Zr₈HfTiGa₂ (I4/mmm, no. 139)
functional: PET-OMAD-S (machine-learned potential)
shear modulus (Hill average): 27.24 GPa
Young's modulus (Hill average): 74.25 GPa
highest zone-centre vibration of the computed cell: 237.9 cm⁻¹
energy of mixing from Zr4TiGa and Zr4HfGa in the P4/mmm structure: 2.265 meV/atom
Poisson's ratio (Hill average): 0.363

NaAlVO4 (I-4)
functional: MACE-MPA-0 (machine-learned potential)
shear modulus (Hill average): 20.43 GPa
Young's modulus (Hill average): 53.07 GPa
elastic constant C11: 71.36 GPa
elastic constant C12: 26.24 GPa
elastic constant C13: 35.15 GPa
elastic constant C33: 60.28 GPa

Zr₆AuP₂ (P6̄2m, no. 189)
functional: PET-OMat-S (machine-learned potential)
shear modulus (Hill average): 45.75 GPa
Young's modulus (Hill average): 122.5 GPa
elastic constant C11: 191.5 GPa
elastic constant C12: 98.57 GPa
elastic constant C13: 103.1 GPa
elastic constant C33: 150.7 GPa

KAuI₂ (P6₃/mmc, no. 194)
functional: PET-MAD-S 1.6 (machine-learned potential)
remark: doubtful: it relaxed to a cell whose proportions differ from the given one's by over 8%
shear modulus (Hill average): 1.98 GPa
Young's modulus (Hill average): 5.49 GPa
elastic constant C11: 8.99 GPa
elastic constant C12: 4.54 GPa
elastic constant C13: 10.32 GPa
elastic constant C33: 24.82 GPa